Within HSE06, a ruthenium-on-hafnium substitution in baddeleyite-type hafnium oxide (net spin 1 μB at charge -3 and 0 μB at charge -4, in a metastable form at charge -3) (remark: one charge is never the lowest (negative U); a lower electronic state was found; the host also self-traps holes; such energies were too low in their lab check) is found to have a photon energy of vertical emission on hole capture at charge -4, if radiative of 3.09 eV.